Crystal	Symmetry	System	Theory	Remark	Result
ordered Hf₀.₅Ti₀.₅VSe₄	-	neutral Hf-on-vanadium antisite in a sheet, 36-atom supercell	BEEF-vdW	-	electronic DOS in a window of about ±0.4 eV centered on the Fermi energy 0.442 states/eV per atom
hexagonal ordered Mg₂PdGa₀.₅Al₀.₅(11-20)	P-6m2, #187	thickness t = 6.6 Å	DFT-r2SCAN	-	electronic DOS in a window of about ±0.2 eV centered on the Fermi energy 0.398 states/eV per atom
monoclinic MoS₃SeTa	Cm, #8	I replacing S (site 1 of 3), 1 of 18 replaced	rVV10	-	electronic DOS in a window of about ±0.4 eV centered on the Fermi energy 0.475 states/eV per atom
CsPbBr3	Cmcm	(100) surface, 4.5 Å film	PET-OMat-S (machine-learned potential)	-	surface formation energy 0.1 J/m²
cubic AlCTi₃	Pm-3m, #221	Nb replacing Ti, 1 of 24 replaced	DFT-PBEsol	-	substitutional energy 0.6 eV
hexagonal Cu₃Pt(0001)	P6₃/mmc, #194	thickness t = 6.3 Å	DFT-PBEsol	-	electronic DOS in a window of about ±0.2 eV centered on the Fermi energy 0.426 states/eV per atom
monoclinic Al₆Co₂Cu₃Ni	Cm, #8	Pd replacing Cu (site 2 of 3), 1 of 9 replaced	DFT-r2SCAN	-	electronic DOS in a window of about ±0.4 eV centered on the Fermi energy 0.307 states/eV per atom; spin polarization ratio near the Fermi energy -17.09 %
monoclinic ordered AgTaSe₂.₅S₀.₅	Cm, #8	-	DFT-r2SCAN	-	volume 21 Å³/atom
C40 tantalum disilicide(11-20)	-	thickness t = 7.9 Å	HSEsol	-	electronic DOS in a window of about ±0.2 eV centered on the Fermi energy 0.344 states/eV per atom
orthorhombic ordered Ta₀.₅Nb₀.₅W₇	Cmmm, #65	neutral Ta-on-W antisite (site 4 of 6), 32-atom supercell	r²SCAN+SOC	-	electronic DOS in a window of about ±0.4 eV centered on the Fermi energy 0.348 states/eV per atom
VRuFePt	Pmmm	-	r²SCAN+rVV10	doubtful	electronic DOS in a window of about ±0.4 eV centered on the Fermi energy 0.742 states/eV per atom; spin polarization ratio near the Fermi energy -43.64 %; largest local spin magnetic moment μ_spin 3.136 Bohr magnetons
rhombohedral Ir₂NiPd	R-3m, #166	-	DFT-PBEsol	-	volume 13 Å³/atom
orthorhombic B₃Ti₂	Cmcm, #63	-	DFT-PBEsol	-	electronic DOS in a window of about ±0.4 eV centered on the Fermi energy 0.352 states/eV per atom
monoclinic Al₃Ga₄N₇	Cm, #8	neutral missing Ga atom (site 4 of 4), 28-atom supercell	r²SCAN+D3(BJ)	-	calculated widest band gap in the vicinity of the Fermi level 1.500 eV; calculated gap between the highest occupied and lowest unoccupied levels 0.303 eV
Pb5S3SeTe	Imm2	(100) surface, 6.4 Å film	DFT-PBEsol	-	surface formation energy 0.6 J/m²
MoSSe	-	Sb replacing Se in a sheet, 1 of 12 replaced	DFT-r2SCAN	-	net spin magnetization integrated over the cell 1 Bohr magnetons; largest local spin magnetic moment μ_spin 0.217 Bohr magnetons